Calculated properties

DFT-r2SCAN predicts that AuTh2N2 [I4/mmm, tetragonal] has a magnetic moment per atom of 0.0 μB per atom.
r2SCAN+rVV10 gives RbKSe [P4/nmm, tetragonal] a magnetic moment per atom of 0.0 μB per atom.
DFT-HSE06 predicts that Na2TiTeO6 [R3, rhombohedral] has a magnetic moment per atom of 0.0 μB per atom.
DFT-r2SCAN gives Ru2ZnB [Amm2] a magnetic moment per atom of 0.0 μB per atom.
DFT-r2SCAN gives KSrSb [P4/nmm, tetragonal] a magnetic moment per atom of 0.0 μB per atom.
DFT-r2SCAN predicts that RuSb [P6/mmm, hexagonal] (remark: the magnetic order is undecided) has a magnetic moment per atom of 0.1 μB per atom.
r2SCAN+D4 predicts that ICl [Aem2, orthorhombic] has a magnetic moment per atom of 0.0 μB per atom.
DFT-r2SCAN predicts that KSr3BiO6 [C2/c, monoclinic] has a magnetic moment per atom of 0.0 μB per atom.
DFT-r2SCAN predicts that SrAg5In [I-4m2, tetragonal] has a magnetic moment per atom of 0.0 μB per atom.
DFT-r2SCAN gives RePt2 [P63/mmc, hexagonal] a magnetic moment per atom of 0.0 μB per atom.
DFT-r2SCAN predicts that Pb2YPdO6 [Cmmm, orthorhombic] has a magnetic moment per atom of 0.0 μB per atom.
r2SCAN+rVV10 gives ZnAu2Cl4 [I-4, tetragonal] a magnetic moment per atom of 0.0 μB per atom.
r2SCAN+rVV10 predicts that AcMgSnH [P3m1, trigonal] has a magnetic moment per atom of 0.0 μB per atom.
DFT-r2SCAN predicts that NaCuZrS3 [Cmcm, orthorhombic] has a magnetic moment per atom of 0.0 μB per atom.
r2SCAN+rVV10 gives Zn3Ga2Si3N8 [P-4, tetragonal] a magnetic moment per atom of 0.0 μB per atom.
DFT-r2SCAN gives C14 HfOs2 a magnetic moment per atom of 0.0 μB per atom.
DFT-r2SCAN predicts that CsAlF4 [P-62m, hexagonal] has a magnetic moment per atom of 0.0 μB per atom.
DFT-r2SCAN gives TaIr2B2 [Cc, monoclinic] a magnetic moment per atom of 0.0 μB per atom.
DFT-PBEsol predicts that LiPd2Cu [P4/mmm, tetragonal] has a magnetic moment per atom of 0.0 μB per atom.
DFT-r2SCAN gives BaSnBr2F2 [P4mm, tetragonal] a magnetic moment per atom of 0.0 μB per atom.
r2SCAN+rVV10 gives K2CeF6 [P-62m, hexagonal] a magnetic moment per atom of 0.0 μB per atom.
r2SCAN+rVV10 predicts that Na4ZrTe4 [Pnma, orthorhombic] has a magnetic moment per atom of 0.0 μB per atom.
r2SCAN+rVV10 predicts that GaHf2GeTe2 [P-4m2, tetragonal] has a magnetic moment per atom of 0.0 μB per atom.
vdW-DF3-opt2 gives LuSeS [P4/nmm, tetragonal] a magnetic moment per atom of 0.0 μB per atom.